crystal  space group  theory  remark  a-axis lattice thermal conductivity at 300 K (r2SCAN, phonon BTE) [W/mK]  lattice thermal cond. κ_latt ∥ b (T = 300 K, r2SCAN, Boltzmann eq.) [W/mK]  lattice thermal conductivity κ_L in the c direction at 300 K from the phonon BTE with the r2SCAN functional [W/mK]  Tr(κ_L)/3 of the isotopically pure material at 300 K (BTE, r2SCAN functional) [W/mK]  highest principal lattice thermal conductivity (LTC) at 300 K from an r2SCAN phonon BTE calculation [W/mK]
MnGa2S4  I-4  r2SCAN+rVV10  without scattering by spins  9.40  9.40  13.66  10.94  13.66